r²SCAN+rVV10 gives a surface Ge atom (bonded to H, Si and Ge, and to Mo of the adsorbate; 1.4 Å below the adsorbate-free surface's top heavy atom) beside reacted MoF6 (split into F5Mo (on Ge) and F (on Si)) on Si₀.₅Ge₀.₅(100) with all dimers as OH–Si–Ge–H, alternating in orientation along the row (at a coverage of 0.82/nm²) (remark: one random arrangement of the alloy; other products may be lower) a bonded Ge–H distance of 1.54 Å, a bonded Ge–Si distance of 2.40 Å, a length of the Ge–Ge bond of 2.44 Å and a Ge(surface)-Mo(adsorbate) bond distance of 2.69 Å.